DFT results

compound & symmetry & system & method & result \\
\hline
trigonal MgLaCuP2 (magnesium lanthanum copper phosphide) & No. 156 & (11-20)-plane biaxial strain: -2.4%, cell clamped out of plane & r2SCANh+SOC & calculated band gap 1.13 eV \\
rhombohedral Mg3Zn4O7 (magnesium zinc oxide) & No. 160 & +3% isotropic strain within the (0001) plane & GGA-PBEsol & lowest optical phonon frequency at Γ (imaginary shown as negative) 49.25 cm^-1 \\